Calculated properties

Crystal & Space group & Functional & Result \\
\hline
KIOF4 & P1 & r²SCAN with spin-orbit coupling & VB-edge spin splitting Δ$_v$ from r2SCAN 26 meV; conduction-band-edge spin splitting calculated with r²SCAN 177 meV; valley splitting Δ$_v$ of the valence band edge at the r²SCAN level 26 meV \\
Zr$_3$Pt$_4$Sb$_4$ & P-43m, no. 215 & r²SCAN with spin-orbit coupling & VB-edge spin splitting Δ$_v$ from r2SCAN 8 meV; conduction-band-edge spin splitting calculated with r²SCAN 0.000 meV; r2SCAN Rashba coefficient α$_R$ at the CBM 0.00 eV Å; valley splitting Δ$_v$ of the valence band edge at the r²SCAN level 0.000 meV \\
Na2LaBiTe4 & C2/m & r²SCAN with spin-orbit coupling & VB-edge spin splitting Δ$_v$ from r2SCAN 0.000 meV; Rashba parameter at the VBM (r2SCAN) 0.00 eV Å; conduction-band-edge spin splitting calculated with r²SCAN 0.000 meV; r2SCAN Rashba coefficient α$_R$ at the CBM 0.00 eV Å; valley splitting Δ$_v$ of the valence band edge at the r²SCAN level 0.000 meV \\
IrPSe & Pca2$_1$, no. 29 & r²SCAN with spin-orbit coupling & VB-edge spin splitting Δ$_v$ from r2SCAN 99 meV; Rashba parameter at the VBM (r2SCAN) 1.41 eV Å; r²SCAN VB-edge uniaxial spin fraction 100 %; r2SCAN overall share of valence-band-edge spins along a single axis 100 %; conduction-band-edge spin splitting calculated with r²SCAN 6 meV \\
AgBiTe$_2$ (silver bismuth telluride) & P3m1, no. 156 & r²SCAN with spin-orbit coupling & VB-edge spin splitting Δ$_v$ from r2SCAN 51 meV; conduction-band-edge spin splitting calculated with r²SCAN 0.000 meV; r2SCAN Rashba coefficient α$_R$ at the CBM 0.20 eV Å; single-axis share of the spin texture at the conduction band minimum in r²SCAN 50 %; overall uniaxial spin fraction at the conduction band minimum in r²SCAN 50 % \\
TlBiS$_2$ (thallium bismuth sulfide) & R-3m, no. 166 & r²SCAN with spin-orbit coupling & VB-edge spin splitting Δ$_v$ from r2SCAN 0.000 meV; Rashba parameter at the VBM (r2SCAN) 0.00 eV Å; conduction-band-edge spin splitting calculated with r²SCAN 0.000 meV; r2SCAN Rashba coefficient α$_R$ at the CBM 0.00 eV Å; valley splitting Δ$_v$ of the valence band edge at the r²SCAN level 0.000 meV \\
CsSnI$_3$ (cesium tin iodide) & Cmcm, no. 63 & r²SCAN with spin-orbit coupling & VB-edge spin splitting Δ$_v$ from r2SCAN 0.000 meV; Rashba parameter at the VBM (r2SCAN) 0.00 eV Å; conduction-band-edge spin splitting calculated with r²SCAN 0.000 meV; r2SCAN Rashba coefficient α$_R$ at the CBM 0.00 eV Å; valley splitting Δ$_v$ of the valence band edge at the r²SCAN level 0.000 meV \\
Bi$_2$O$_2$S (bismuth oxysulfide) & Pnma, no. 62 & r²SCAN with spin-orbit coupling & VB-edge spin splitting Δ$_v$ from r2SCAN 0.000 meV; Rashba parameter at the VBM (r2SCAN) 0.00 eV Å; conduction-band-edge spin splitting calculated with r²SCAN 0.000 meV; r2SCAN Rashba coefficient α$_R$ at the CBM 0.00 eV Å; valley splitting Δ$_v$ of the valence band edge at the r²SCAN level 0.000 meV \\
IrSeBr & R-3, no. 148 & r²SCAN with spin-orbit coupling & VB-edge spin splitting Δ$_v$ from r2SCAN 0.000 meV; Rashba parameter at the VBM (r2SCAN) 0.00 eV Å; conduction-band-edge spin splitting calculated with r²SCAN 0.000 meV; r2SCAN Rashba coefficient α$_R$ at the CBM 0.00 eV Å; valley splitting Δ$_v$ of the valence band edge at the r²SCAN level 0.000 meV \\
LaBi$_3$O$_2$Se$_4$ & R3m, no. 160 & r²SCAN with spin-orbit coupling & VB-edge spin splitting Δ$_v$ from r2SCAN 3 meV; Rashba parameter at the VBM (r2SCAN) 0.32 eV Å; r²SCAN VB-edge uniaxial spin fraction 50 %; r2SCAN overall share of valence-band-edge spins along a single axis 50 %; conduction-band-edge spin splitting calculated with r²SCAN 18 meV \\
LuHfN$_2$Br & R-3m, no. 166 & r²SCAN with spin-orbit coupling & VB-edge spin splitting Δ$_v$ from r2SCAN 0.000 meV; Rashba parameter at the VBM (r2SCAN) 0.00 eV Å; conduction-band-edge spin splitting calculated with r²SCAN 0.000 meV; r2SCAN Rashba coefficient α$_R$ at the CBM 0.00 eV Å; valley splitting Δ$_v$ of the valence band edge at the r²SCAN level 0.000 meV \\
CsInI2 & Amm2 & r²SCAN with spin-orbit coupling & VB-edge spin splitting Δ$_v$ from r2SCAN 138 meV; conduction-band-edge spin splitting calculated with r²SCAN 2 meV; r2SCAN Rashba coefficient α$_R$ at the CBM 0.11 eV Å; single-axis share of the spin texture at the conduction band minimum in r²SCAN 93 %; overall uniaxial spin fraction at the conduction band minimum in r²SCAN 93 % \\
SrTa$_2$O$_3$(BO$_3$)$_2$ & R32, no. 155 & r²SCAN with spin-orbit coupling & VB-edge spin splitting Δ$_v$ from r2SCAN 0.000 meV; Rashba parameter at the VBM (r2SCAN) 0.00 eV Å; conduction-band split-off energy (r2SCAN) 0.334 eV; conduction-band-edge spin splitting calculated with r²SCAN 3 meV; r2SCAN Rashba coefficient α$_R$ at the CBM 0.10 eV Å \\
K$_2$AgBi & Cmcm, no. 63 & r²SCAN with spin-orbit coupling & VB-edge spin splitting Δ$_v$ from r2SCAN 0.000 meV; Rashba parameter at the VBM (r2SCAN) 0.00 eV Å; conduction-band-edge spin splitting calculated with r²SCAN 0.000 meV; r2SCAN Rashba coefficient α$_R$ at the CBM 0.00 eV Å; valley splitting Δ$_v$ of the valence band edge at the r²SCAN level 0.000 meV \\
LuBiV$_2$O$_8$ & I-4m2, no. 119 & r²SCAN with spin-orbit coupling & VB-edge spin splitting Δ$_v$ from r2SCAN 20 meV; conduction-band-edge spin splitting calculated with r²SCAN 0.000 meV; r2SCAN Rashba coefficient α$_R$ at the CBM 0.01 eV Å; valley splitting Δ$_v$ of the valence band edge at the r²SCAN level 20 meV \\
Cs$_2$AgAuCl$_6$ & I4cm, no. 108 & r²SCAN with spin-orbit coupling & VB-edge spin splitting Δ$_v$ from r2SCAN 0.000 meV; Rashba parameter at the VBM (r2SCAN) 0.01 eV Å; conduction-band-edge spin splitting calculated with r²SCAN 0.000 meV; r2SCAN Rashba coefficient α$_R$ at the CBM 0.00 eV Å; valley splitting Δ$_v$ of the valence band edge at the r²SCAN level 0.000 meV \\